{"compound": "Sc2Ti5Al13", "space_group": "P4/mmm, No. 123", "system": "(100) slab", "method": "r2SCAN meta-GGA", "E_surf [J/m²]": 1.55}
{"compound": "ordered ScHf0.75Zr0.25Fe4", "space_group": "R3m, No. 160", "system": "(02-21) slab", "method": "r2SCAN meta-GGA", "E_surf [J/m²]": 2.33}
{"compound": "GdAg4Ir3(SO4)8", "space_group": "C2/m", "system": "(001) surface", "method": "r2SCAN meta-GGA", "remark": "may be polar", "E_surf [J/m²]": 0.60}
{"compound": "ordered Ga0.5Al0.5F3", "space_group": "R-3, No. 148", "system": "(10-10) slab", "method": "r2SCAN meta-GGA", "E_surf [J/m²]": 0.97}
{"compound": "ScHf8TiN12", "space_group": "P-1", "system": "(001) surface", "method": "r2SCAN meta-GGA", "E_surf [J/m²]": 1.52}
{"compound": "HoScReOs3", "space_group": "R3m, No. 160", "system": "(01-12) slab", "method": "r2SCAN meta-GGA", "E_surf [J/m²]": 2.47}
{"compound": "MgSb2S4", "space_group": "C2/m", "system": "(101) surface", "method": "r2SCAN meta-GGA", "E_surf [J/m²]": 0.16}
{"compound": "Mg6Zn7SnTe7Se7", "space_group": "R3", "system": "(01-15) surface", "method": "r2SCAN meta-GGA", "E_surf [J/m²]": 0.45}
{"compound": "Ru2ZnSn", "space_group": "P63/mmc, No. 194", "system": "(0001) slab", "method": "r²SCAN+rVV10", "E_surf [J/m²]": 1.66}
{"compound": "Tl4SiCS6", "space_group": "P-1, No. 2", "system": "(-112) slab", "method": "r²SCAN+rVV10", "E_surf [J/m²]": 0.25}
{"compound": "Ta2Co2AlGe", "space_group": "P-4m2, No. 115", "system": "(201) slab", "method": "r2SCAN meta-GGA", "E_surf [J/m²]": 2.39}
{"compound": "LiMgVO4", "space_group": "I-4", "system": "(110) surface", "method": "r2SCAN meta-GGA", "E_surf [J/m²]": 0.52}
{"compound": "Zr3Pt2CuIn2Sb", "space_group": "Amm2, No. 38", "system": "(131) slab", "method": "r2SCAN meta-GGA", "E_surf [J/m²]": 1.15}
{"compound": "Zr2NbSi2", "space_group": "P4/mbm", "system": "(310) surface", "method": "r2SCAN meta-GGA", "E_surf [J/m²]": 2.41}
{"compound": "Sn3BN3", "space_group": "P63/m, No. 176", "system": "(10-11) slab", "method": "r2SCAN meta-GGA", "E_surf [J/m²]": 0.42}
{"compound": "TiVP4", "space_group": "Cm, No. 8", "system": "(20-1) slab", "method": "r2SCAN meta-GGA", "E_surf [J/m²]": 1.01}